Computed values

Within r2SCAN+rVV10, a surface Si atom (bonded to 3 Co and 3 Si, and to Cl of the adsorbate; level with the adsorbate-free surface's top heavy atom) beside intact adsorbed AlMe2Cl on pristine CoSi2(111) terminated by a complete Si–Co–Si triple layer (coverage 0.91 × 10¹⁴ cm⁻²) (remark: at best metastable, as a reacted form is lower) is found to have a smallest bonded Si–Co distance of 2.25 Å, a maximum bond distance r_max(Si–Co) of 2.29 Å, a minimum Si–Si bond length of 2.58 Å, a longest Si-Si bond distance of 2.59 Å and a Si(surface)-Cl(adsorbate) bond distance of 2.21 Å.